DFT results

Crystal & Symmetry & Functional & Result \\
\hline
BBrCd$_{2}$ClCsO$_{3}$ & R3 & DFT (PBEsol) & effective mass of electrons 0.49 m₀ \\
BaZnAsF & P4/nmm & DFT-LDA & E$_{f}$ -1.98 eV per atom \\